CoMnF6 [P2_1/c, #14] / r²SCAN+U / density: 3.88 g/cm³ / energy above competing phases: -35 meV/atom
Lu2IrO5 [C2/m, #12] / r²SCAN / density: 10.17 g/cm³ / cohesive energy: 6.46 eV/atom
Hf3Ta2Ga4 [P6_3/mcm, #193] / r²SCAN / density: 12.36 g/cm³ / energy above competing phases: 40 meV/atom / cohesive energy: 5.63 eV/atom / states at Fermi level: 0.58 per eV per atom
Mg(BF4)I [C2/c, #15] / r²SCAN / density: 3.32 g/cm³ / cohesive energy: 4.60 eV/atom
Li3CuFe2O6 [C2/m, #12] / r²SCAN+U / density: 4.52 g/cm³ / energy above competing phases: 29 meV/atom
beryllium carbonate [P6_3/m, #176] / r²SCAN+rVV10 / density: 2.27 g/cm³ / energy above competing phases: 143 meV/atom / cohesive energy: 5.98 eV/atom
IrTeI [P2_1/m, #11] / r²SCAN+D3 / density: 8.88 g/cm³ / energy above competing phases: 43 meV/atom
Cs4MgP2 [R-3m] / r²SCAN+rVV10 / density: 3.26 g/cm³ / energy above competing phases: 82 meV/atom / cohesive energy: 2.18 eV/atom
BaPdS2 [Cmcm, #63] / PBE / density: 4.88 g/cm³ / energy above competing phases: -2 meV/atom / cohesive energy: 4.19 eV/atom
SiHS [Fdd2, #43], NM calculation / r²SCAN / density: 1.65 g/cm³ / cohesive energy: 3.66 eV/atom
Ni2TiS3 [P-3m1, #164] / r²SCAN+rVV10 / density: 4.62 g/cm³ / energy above competing phases: 65 meV/atom / cohesive energy: 4.91 eV/atom / states at Fermi level: 0.58 per eV per atom
MnCuGe [F-43m, #216] / r²SCAN / density: 6.74 g/cm³ / cohesive energy: 3.75 eV/atom / states at Fermi level: 0.221 per eV per atom
MgMnGe [P4/nmm, #129] / r²SCAN / density: 4.79 g/cm³ / energy above competing phases: -36 meV/atom / cohesive energy: 3.24 eV/atom / states at Fermi level: 0.29 per eV per atom
Dy2PtAu3In2 [R3m] / PBE / density: 13.22 g/cm³ / states at Fermi level: 0.47 per eV per atom
YMn6AlO9 [Cm, #8] / r²SCAN+U / density: 4.47 g/cm³ / energy above competing phases: 42 meV/atom
CsMnSe2 [I-4m2, #119] / r²SCAN+rVV10 / density: 4.82 g/cm³ / energy above competing phases: 149 meV/atom / cohesive energy: 3.40 eV/atom / states at Fermi level: 0.47 per eV per atom
MnPtO3 [R3c, #161] / r²SCAN / density: 8.97 g/cm³ / cohesive energy: 4.61 eV/atom
TiTa3C4 [Pm-3m] / r²SCAN / density: 12.17 g/cm³ / cohesive energy: 8.19 eV/atom / states at Fermi level: 0.29 per eV per atom
CrVF5 [C2/c, #15] / PBE+U / density: 3.30 g/cm³
CuIrS3 [Pmma, #51] / r²SCAN / density: 6.90 g/cm³ / energy above competing phases: 91 meV/atom / cohesive energy: 4.35 eV/atom
MgCr7Rh2 [P4/mmm, #123] / r²SCAN / density: 7.31 g/cm³ / energy above competing phases: 43 meV/atom / cohesive energy: 3.78 eV/atom / states at Fermi level: 0.41 per eV per atom
Tl2Hg3Se4 [C2/c, #15] / r²SCAN / density: 8.26 g/cm³ / energy above competing phases: -17 meV/atom / cohesive energy: 2.08 eV/atom
ZrCuSiAs-type SrFeAsF / r²SCAN / density: 5.37 g/cm³ / energy above competing phases: -41 meV/atom / cohesive energy: 4.59 eV/atom
Hf5TaFeIn [P4mm, #99] / r²SCAN / density: 12.83 g/cm³ / energy above competing phases: 71 meV/atom / cohesive energy: 5.92 eV/atom / states at Fermi level: 0.86 per eV per atom